DFT results

Compound, Symmetry, Case, Functional, Remark, Result
adsorbed N atom on the bare (110) surface of In0.5Ga0.5As, -, θ = 0.69 nm⁻², r2SCAN+rVV10, the alloy is an ordered stand-in; a bond of the surface opens, deformation energy of the substrate 1.89 eV; E_int between the deformed adsorbate and surface -4.98 eV; Ec^nl contribution to E_ads -0.07 eV; zero-point vibrational energy difference upon adsorption 0.09 eV; highest harmonic wavenumber of the adsorbate 724 cm⁻¹
zinc blende boron phosphide, "F-43m, No. 216", "Na interstitial defect (Na_i), q = +1, n_def = 1 × 10²⁰ cm⁻³, no scattering by free carriers", r2SCAN + T-matrix and Boltzmann transport, this method missed its lab check on dopants that give free carriers, LTC at room temperature with the defect modelled as massless and altering only the interatomic force constants 285 W/(m·K)
gaseous GaH2(PH3)⁺, -, "singlet, cation of: dihydrido(phosphine)gallium", ωB97X-D3(BJ), -, Ga(center)–H(ligand) distance 1.534 Å; Ga–P distance 2.458 Å; hydrogen–gallium–hydrogen angle 143 °; H–Ga–P angle 108 °
originally bare (10-10) face of wurtzite-type ZnO after uptake of 8.9 HCl molecules per square nanometer, -, "periodic surface cell, 1.34 nm² in area", r2SCAN+rVV10, "a rebuilt layer, which a real surface needn't reach", "average Bader charge before modification on lifted surface Zn bonded to 4 added Cl 1.24 e; ⟨q_Bader⟩ after modification, lifted surface Zn bonded to 4 added Cl 1.18 e"
a free-standing (100) film of 12 cation layers cut from antipolar orthorhombic (Pbca) ZrO2, -, "indexed on a 10.1 × 5.3 × 5.1 Å cell, bare", r2SCAN+rVV10, not checked against measurements, "surface energy γ (mean of both faces) 2.12 J/m²; ΔE vs. bulk monoclinic (P21/c) 315.8 meV per cation; bulk energy difference ΔE, parent phase minus monoclinic (P21/c) phase 21.0 meV per cation; magnitude of the vacuum-level step across the film 0.01 eV"
"thermal ALD of RuSi on Ru/Si-terminated CsCl-type RuSi(110) from Ru(EtCp)2, then SiH2Cl2", -, "doses: 10 Pa for 2 s then 100 Pa for 10 s, with 5 s purges", a mean-field microkinetic model on RPBE//rev-vdW-DF2 (worse than guessing on published processes), "this model missed its lab check; growth from the precursor alone may be false; the model has no sink for the precursor's carbon, so any that stays limits growth; some by-products' volatility is assumed; no growth of RuSi; that may be false, as this functional puts deposition too far uphill", net Ru atom uptake per ALD cycle at 400 °C 0.00 atoms/nm²; net Si atom uptake per ALD cycle at 400 °C 0.00 atoms/nm²
amorphous SiO2 surface with OH at an areal density of 4.1 nm⁻², -, "N atom (in C6H16N, which has no bond to the surface; bonded to H and 3 C; donating an H bond to O) of reacted NEt3 (turned into C6H16N (with H from the slab, with no bond to the surface)), θ = 0.69 nm⁻²", HSE06 ΔSCF on r2SCAN+rVV10 geometries, "its lab check passed, but had no case like this; one small patch, and a learned potential made the glass; the surface is metastable, as it has a lower form; other products may be lower", N 1s XPS peak position on a binding-energy scale zeroed at the adsorbate-free surface's vacuum level and calibrated with one measured line 407.07 eV
an intermediate of the gas-phase ligand exchange Ga(CH3)3 + BH3 → GaH(CH3)2 + BH2CH3, -, "singlet, with both the old and the new bonds", ωB97X-D3(BJ), -, "ΔS(298 K, 1 bar) relative to separated reactants -152.9 J/(mol K); internuclear distance R(Ga–B) of the additional bond between the two reactant fragments 2.24 Å; Mayer bond order of the extra gallium–boron bond connecting the two reactant fragments 0.29; net Hirshfeld charge on the first reactant moiety 0.26 e"
bare CoSi2(111) slab whose topmost trilayer is Si–Co–Si, -, "N atom (bonded to H and 2 C) of intact adsorbed pyrrole, θ = 0.91 nm⁻²", PBEsol ΔSCF on r2SCAN+rVV10 geometries, not checked against measurements, "core-level N 1s binding-energy shift (relative to N bonded to H and 2 C in gaseous pyrrole, after adding the adsorbate-free surface's work function) -1.11 eV"
gas-phase reaction YH3 + NH3 → YH2(NH2) + H2, -, -, ωB97M(2)//PBE0-D3(BJ), not checked against measurements, ΔH(298 K) of reaction -114.7 kJ/mol
bare amorphous InGaZnO4 substrate, -, "surface Zn atom (bonded to 3 O, and to O of the adsorbate; 1.6 Å below the adsorbate-free surface's top heavy atom) beside intact adsorbed EtOH, θ = 0.86 nm⁻²", PBEsol ΔSCF on r2SCAN+rVV10 geometries, "its lab check passed, but had no case like this; one small patch, and a learned potential made the glass", XPS chemical shift of Zn 2p3/2 from the substrate component 0.35 eV
the aqueous equilibrium [Cu(H2O)4]⁺ + NO3⁻ ⇌ [Cu(NO3)(H2O)3] + H2O, -, "ligand, in any protonation state: nitrate", ωB97M-V/SMD//B3LYP-D4 with no outer waters, this method missed its lab check; the method's mean absolute error on like measurements is 8.1 log units, log10 of the complex formation constant at 25 °C 0.7; ΔG° of reaction at 25 °C -4.1 kJ/mol
Sr-doped polar orthorhombic Hf0.5Zr0.5O2 (Pca2₁) with Sr on 6.25% of cation sites and charge-compensating vacancies on 3.12% of O sites, -, "(111) thin film under -2% biaxial strain, one quasirandom Hf15Zr15Sr2O62 supercell", PBEsol, not checked against measurements, unit-cell edge length a 5.224 Å; cell length b 5.020 Å; c lattice parameter 5.088 Å
monoclinic HfZrO4 (HZO), "P21, No. 4", "C at the Hf position (C_Hf), chemically ordered alloy", G0W0@r2SCAN + r2SCAN relaxation energies, the host's gap may be too narrow; the carriers probably lie mostly on the host's atoms; not converged with the cell's size; not checked against measurements, charge-state transition level (0/2-) referenced to the VBM 4.28 eV
Zn substituting for Al at the Σ5 (210)[001] symmetric tilt grain boundary in L12 Al3Sc, -, 2.68 solute atoms per nm², PBEsol + Landauer transport, the same calculation in r2SCAN missed its lab check on pure metals' clean boundaries; may not be converged, RA_doped − RA_clean 0.3 fΩ m²; area-specific resistance 1.78 fΩ m²; mean electron reflectance 50.8 %; Landauer–Büttiker conductance per unit area 0.2847 ×10¹⁵ S/m²
"hydroxylated monoclinic HfO2(-111), with 2.3 terminal OH and 2.3 bridging OH per nm²", -, "C atom (in C5HF6O2; bonded to O and 2 C; one of 2 alike) of reacted hexafluoroacetylacetone (enol) (split into C5HF6O2 (on Hf) and H (on O)), coverage 0.76 per nm²", r2SCAN ΔSCF on r2SCAN+rVV10 geometries, not checked against measurements; other products may be lower, "initial-state part of the C 1s shift (relative to C bonded to O and 2 C in gaseous Hhfac, 1.23, 1.43 and 1.54 Å from its heavy neighbours) -0.14 eV"
"(Lu,Ta)-codoped HfO2 in the non-polar Pbcn phase, with Lu on 12.5% and Ta on 12.5% of cation sites", -, "zero pressure, one Hf24Lu4Ta4O64 SQS", HSE06 on r2SCAN+rVV10 geometries, not checked against measurements, energy above the polar orthorhombic phase (Pca2_1) -23.5 meV per formula unit
"anion dissociation (SiHBr2I⁻ → SiBr2I⁻ + H, gas phase)", -, -, ωB97M-V//ωB97X-D3(BJ), not checked against measurements, fragmentation energy at 0 K 1.58 eV
NbAs, I41md, "free-standing 0.52 nm thick (100) film, 3 atomic layers, 300 K, current along [001]", RPBE on rescaled r2SCAN geometries, not checked against measurements; very sensitive to the Fermi level, ballistic conductance per unit width at E − EF = -0.2 eV 1.38 G₀/nm; ballistic conductance per unit width at E − EF = -0.1 eV 1.73 G₀/nm; ballistic conductance per unit width at E − EF = +0.1 eV 1.42 G₀/nm; ballistic conductance per unit width at E − EF = +0.2 eV 1.57 G₀/nm
gas-phase DEA reaction TaCl2Br3 + e⁻ → TaClBr3⁻ + Cl, -, -, ωB97M-V//ωB97X-D3(BJ), not checked against measurements, thermochemical onset at 0 K 1.27 eV
"S_Al in RuAl(100) (Al-terminated, top-plane site)", -, -, BEEF-vdW on rescaled rev-vdW-DF2 geometries, the same calculation in rev-vdW-DF2 missed its lab check on pure metals, "incorporation energy of S in place of Al (vs. gaseous H2S less H2 for S, crystalline Al for the removed atom) 0.10 eV; impurity segregation energy, E(this site) − E(same site type 5.8 Å deep) -1.60 eV"
Si (silicon), -, "Ge-N pair (Ge_Si–N_i), charge state +1, Cs symmetry", RPBE at r2SCAN's lattice, -, minimum N-Si bond distance at the defect in the 64-site cell with one k-point 1.713 Å
a-GeO2, -, "reaction Ge-O + H2 → Ge-H + H-O of one molecule with one Ge-O bond, attack on Ge bonded to 4 O, cleaving one typical 1.74 Å bond to O that bridges 2 Ge at 126°", transition-state theory on r2SCAN+rVV10, not checked against measurements; a learned potential made the glass; reducing the cations instead may be far more favourable; no tunnelling or back reaction, "base-10 logarithm of the ZPE-inclusive rate prefactor in s⁻¹ at 25 °C 11.3; log₁₀ k (k in s⁻¹, from the reactant complex, 400 °C) -5.0; decadic logarithm of the rate in s⁻¹, normalised per bond, with the dissolved molecules in equilibrium with 1 bar of gas at 400 °C -9.2; base-10 logarithm of the ZPE-inclusive rate prefactor in s⁻¹ at 400 °C 11.1; log₁₀ k (k in s⁻¹, from the reactant complex, 900 °C) 1.6; decadic logarithm of the rate in s⁻¹, normalised per bond, with the dissolved molecules in equilibrium with 1 bar of gas at 900 °C -2.4"
2-atom Al cluster on bare Ta-terminated θ-TaN(0001), -, "lowest-energy structure found, unreacted with the surface", r2SCAN+rVV10, this method missed its lab check; the program warned about an electronic state; the slab's magnetism may be an artefact, Eb = [n E_adatom/slab − E_cluster/slab − (n − 1) E_slab]/n 0.07 eV; E_(N−1) + E1 − EN (adsorbed clusters and isolated adatom) 0.14 eV; energy per metal atom referenced to the bulk phase of the metal -0.51 eV; average energy per atom needed to remove all atoms of the cluster from the surface to vacuum as free atoms 4.25 eV
"O atom transfer from adsorbed OSiO to the Si-terminated Mo3Si(110) surface, leaving SiO*", -, -, optB88-vdW//rev-vdW-DF2, the same calculation in rev-vdW-DF2 missed its lab check, "ETS − EIS, with the adsorbed reactant as initial state 1.03 eV"
"aqueous conversion of [RuO2F2(H2O)] (trigonal bipyramidal, triplet) to [RuOF2(OH)2] (trigonal bipyramidal, singlet)", -, water in the balanced reaction taken as liquid, r2SCAN-D4/SMD//B3LYP-D4 with no outer waters, not checked against measurements, change in standard Gibbs free energy at 25 °C 12.5 kJ/mol
"clean Ge0.875Sn0.125(001)-2×1, strained to the lattice of Ge (−1.9%)", -, "reaction BH3(g) → BH2* + H* (dissociative adsorption) at the two atoms of one dimer (bare Ge and bare Ge), 2.56 nm² cell", rev-vdW-DF2//r2SCAN+rVV10, r2SCAN+rVV10 missed its lab check on barriers; one random arrangement of the alloy, activation barrier from the adsorbed state 0.19 eV; transition-state energy relative to the separated reactants -0.97 eV
hexagonal Os (osmium), "P63/mmc, No. 194", "free-standing 0.43 nm thick (0001) film, 2 ML thick", RPBE on rescaled r2SCAN geometries, not checked against measurements, energy ΔE above the bulk crystalline phase (T = 0 K) 1.075 eV atom⁻¹; excess energy normalized by the nominal surface area at 0 K 2.60 J/m²
reaction Ru(C2H5)Cp(CO)2* + O* → Ru(CH3CH)Cp(CO)2* + OH* on Ru(0001), -, -, optB88-vdW//rev-vdW-DF2, the same calculation in rev-vdW-DF2 missed its lab check, activation energy Ea (reference: reactants adsorbed separately) 1.37 eV
"capacitor at V = 0 (film: wurtzite Al0.75Y0.25N (0001), both electrodes: TaN (111) with Ta termination)", -, "8-cation-layer monodomain film, minority cations ordered in zigzag chains, sharp interfaces, NaCl-type TaN electrodes strained to the film lattice, layer index increasing in the direction of the polarization", r2SCAN+rVV10, not checked against measurements; the electrode is strained by up to 7.8%; an electrode reconstructed, layer-averaged cation Bader charge (cation layer 7) 2.28 e; layer-averaged cation Bader charge (cation layer 8) 1.78 e
Pt adatom defect on a suspended 1T-SnS2 monolayer, -, -, rev-vdW-DF2, not checked against measurements, binding energy of the free neutral atom to the sheet (positive if bound) 5.10 eV
a-In-Ga-O (cation ratio In:Ga = 1:2), -, "Ga atom (with a share of the trapped electrons; neighbours O at 1.88, 1.88 and 1.92 Å; nearest metal In at 2.68 Å; 1.49 Å from the defect) at an O vacancy (charge 0; the missing O was bonded to 2 In and 2 Ga; nearest metals Ga at 1.5 Å, In at 1.9 Å, In at 2.3 Å, Ga at 2.5 Å and Ga at 3.4 Å)", r2SCAN, "such values missed their lab check; a learned potential made the glass; the sign means little, as η is near 1", ⁷¹Ga C_Q 15.8 MHz; quadrupolar asymmetry parameter ηQ 0.92